First-principles data

compound & space group & case & theory & remark & surface energy [J/m2] \\
\hline
monoclinic Al$_5$As$_2$P$_3$(010) slab & Cm & 7.8 Å film & HSE & - & 0.90 \\
cubic AgCa$_2$In(110) slab & Fm$\bar{3}$m & 10.5 Å film & HSE & doubtful: it includes the strain energy of another functional's geometry & 0.59 \\